{"compound": "WMoReS9", "space_group": "P3m1", "method": "DFT (LDA)", "ΔHf [eV atom⁻¹]": -0.07}
{"compound": "Nb2C", "space_group": "P-3m1", "system": "biaxial ε∥ = +0.5%, (0001) plane", "method": "DFT-PBEsol", "lattice constant a [Å]": 3.126, "unit-cell parameter c [Å]": 4.932, "ρ [g/cm3]": 7.872, "average nearest-neighbor distance [Å]": 2.185, "shortest bond length from C to its first coordination sphere [Å]": 2.185, "longest C–neighbour distance in the first coordination sphere [Å]": 2.185, "expt.": "unstrained Nb2C (Mo2C type, P-3m1): density 7.85 g/cm³ (x-ray); unstrained Nb2C (Mo2C type, pseudohexagonal, P-3m1): a = 3.128, c = 4.974 Å"}
{"compound": "W3Nb2C2N3", "space_group": "Pm", "system": "biaxial ε∥ = +1%, (010) plane", "method": "PET-OMat-S (machine-learned potential)", "atomic volume [A^3/atom]": 10.9}
{"compound": "ordered NiSi0.25Ge0.75", "space_group": "R3", "method": "DFT-PBE", "electronic DOS g(EF) [states/eV per atom]": 0.324}
{"compound": "ordered Sn0.5Ge0.25Si0.25O2", "space_group": "P3m1", "method": "DFT-PBEsol", "lattice constant a [Å]": 5.701, "unit-cell parameter c [Å]": 9.889, "ρ [g/cm3]": 2.780, "average nearest-neighbor distance [Å]": 1.750}
{"compound": "Al2CuCo", "space_group": "P4/mmm", "system": "P = 2 GPa", "method": "DFT-PBE", "atomic volume [A^3/atom]": 12.3}
{"compound": "ZrGeO4", "space_group": "R-3m", "system": "+3.6% [1-100]/[0001] shear strain", "method": "HSE06@PBE", "theoretical band-gap energy [eV]": 6.25}
{"compound": "cubic GeTe", "space_group": "Fm-3m", "method": "DFT-PBE", "lattice constant a [Å]": 6.011, "ρ [g/cm3]": 6.122, "average nearest-neighbor distance [Å]": 3.006, "expt.": "a = 5.996 Å (rock salt), density 6.14 g/cm³ (halite)"}
{"compound": "Ga2CuInO4", "space_group": "P-6m2", "method": "DFT-PBE", "modulus of rigidity (Hill average) [GPa]": 63.47, "Hill-averaged Young's modulus [GPa]": 164.8, "elastic stiffness constant C11 [GPa]": 227.0, "elastic stiffness constant C12 [GPa]": 80.19, "elastic stiffness constant C13 [GPa]": 63.40, "elastic stiffness constant C33 [GPa]": 376.4}
{"compound": "Y3Sc4GaN8", "space_group": "Pm", "method": "PET-OMat-S (machine-learned potential)", "bulk modulus B [GPa]": 162}
{"compound": "CrTlAgO3", "space_group": "Pnma", "method": "PBE+U", "max. atomic spin moment ms [μ_B]": 2.890}
{"compound": "In2AlN3", "space_group": "P-3m1", "system": "same cell size and shape as AlSc2N3", "method": "DFT (LDA)", "lowest ω_opt(Γ) (< 0 if imaginary) [cm-1]": 138.1}
{"compound": "NaYAsBr", "space_group": "R3m", "system": "at 2 GPa", "method": "DFT (LDA)", "lattice constant a [Å]": 4.074, "unit-cell parameter c [Å]": 20.00, "ρ [g/cm3]": 4.620, "average nearest-neighbor distance [Å]": 2.811, "shortest bond length from Na to its first coordination sphere [Å]": 2.829, "longest Na–neighbour distance in the first coordination sphere [Å]": 3.017}
{"compound": "La2NiAlO6", "space_group": "C2/m", "method": "DFT-PBE", "remark": "doubtful: the gap is so narrow that the bands may be inverted", "average electron effective mass [m₀]": 1.41}
{"compound": "CsBiO2", "space_group": "C2/c", "system": "on the lattice of RbBiO2", "method": "PET-OMAD-S (machine-learned potential)", "lowest ω_opt(Γ) (< 0 if imaginary) [cm-1]": 51.64}
{"compound": "ordered Hg0.5Zn0.5Se", "space_group": "P3m1", "system": "P = 4.5 GPa", "method": "DFT-r2SCAN", "volume change [%]": -6.740}